Calculated properties

Crystal & Space group & System & Method & Remark & Result & expt. \\
\hline
SnZnKRb & P2$_{1}$/m & - & r²SCAN & - & lowest zone-centre optic mode frequency (negative when imaginary) 43.95 cm-1 & - \\
AlNiCo$_{2}$ & P4/mmm & - & OFR2 & - & total magnetic moment per atom 0.74 μ_B/atom & - \\
V$_{2}$ZrTaN$_{4}$ & Pmm2 & - & HSE06 & - & cell volume per atom 10.0 A^3/atom & - \\
Cr2MoVN4 & P3m1 & +2.4% biaxial strain in the (0001) plane, other dimensions held & r²SCAN & without LO-TO splitting & highest phonon wavenumber at q = 0 (without LO–TO splitting) 600 cm-1 & - \\
ordered Cs$_{0.5}$Rb$_{0.5}$Se & Pmc2$_{1}$ & at the lattice parameters of CsRbTe$_{2}$ & optB88-vdW & - & computed direct gap E$_{g}$,dir 1.234 eV & - \\
YRhInAl4 & P4/mmm & - & AM05 & doubtful: it includes the strain energy of another functional's geometry & formation energy per atom -0.59 eV per atom & - \\
LaGaSe2 & R-3m & - & WC & - & lowest zone-centre optic mode frequency (negative when imaginary) 65.35 cm-1 & - \\
Hf4InC2Se & P-6m2 & - & AM05 & - & average DOS within approximately ±0.2 eV of the Fermi level 0.179 states/eV per atom & - \\
Cu3TaSe4 & P-43m & - & PET-OMAD-S (machine-learned potential) & - & cell volume per atom 21.2 A^3/atom & - \\
ordered Mg$_{0.5}$Zn$_{0.5}$Se & R3m & - & optB88-vdW & doubtful: it includes the strain energy of another functional's geometry & formation energy per atom -1.02 eV per atom & - \\
AgZrSi & P$\bar{6}$m2 & - & LDA & - & average DOS within approximately ±0.2 eV of the Fermi level 0.522 states/eV per atom; avg. Fermi velocity v$_{F}$ 2.736 10⁵ m/s & - \\
Cd$_{3}$BeS$_{4}$ & I$\bar{4}$2m & at the lattice parameters of BeCd$_{3}$Se$_{4}$ & PBEsol & - & computed electronic band gap 1.25 eV & - \\
Al2PSb & Pmc21 & at 4 GPa & r²SCAN & - & maximum first-shell bond length around aluminum 2.617 Å; volume change -4.972 % & - \\
AlCuTi$_{2}$ & Amm2 & - & r2SCAN+SOC & - & formation energy per atom -0.22 eV per atom & - \\
zinc-blende Si$_{0.5}$Ge$_{0.5}$ & F$\bar{4}$3m & ε_[001] = +1.2%, uniaxial & HSE06 & - & computed electronic band gap 1.02 eV & Si0.5Ge0.5 (alloy, amorphous): optical gap = 1.43 eV (film, hydrogenated a-Si,Ge:H, about 50 at.% Ge, magnetron sputtered, Tauc plot) \\
ZrCaO$_{3}$ & Pm$\bar{3}$m & at the lattice parameters of CaGeO$_{3}$ & HSE06 & - & computed direct gap E$_{g}$,dir 4.869 eV & - \\
PtTiZrS$_{6}$ & P3m1 & - & HSE06+D3(BJ) & without LO-TO splitting & highest phonon wavenumber at q = 0 (without LO–TO splitting) 397 cm-1 & - \\
AlNi$_{5}$ & Cmmm & ε_[001] = -3%, uniaxial & LDA & - & average DOS within approximately ±0.2 eV of the Fermi level 1.187 states/eV per atom; spin polarization near the Fermi level -42.72 %; largest local magnetic moment (spin contribution) 0.266 μ_B & - \\
AlIn$_{3}$As$_{2}$Sb$_{2}$ & P3m1 & ε_[0001] = -2%, uniaxial & r²SCAN & - & a 4.410 Å; length of lattice vector c 14.23 Å; calculated density 5.300 g cm⁻³; mean nearest-neighbour distance 2.637 Å; shortest Sb–neighbor distance in the first coordination shell 2.753 Å; maximum first-shell bond length around antimony 2.805 Å & - \\
AuVTi$_{2}$ & P4/mmm & - & r²SCAN & - & ρλ product along [001] 11.78 10⁻¹⁶ Ω m² & - \\
ordered Ta$_{0.25}$Nb$_{0.75}$ & Cmcm & - & r2SCAN+SOC & - & cell volume per atom 18.0 A^3/atom & - \\
Mo$_{5}$Ta & Cmmm & at p = 10 GPa & EAM (force field) & - & cell volume per atom 15.4 A^3/atom & - \\
CoNi$_{2}$Ru$_{2}$ & Immm & - & PBEsol & - & formation energy per atom 0.12 eV per atom & - \\
Sc2HfN2 & Immm & - & PET-OMat-S (machine-learned potential) & - & cell volume per atom 14.1 A^3/atom & - \\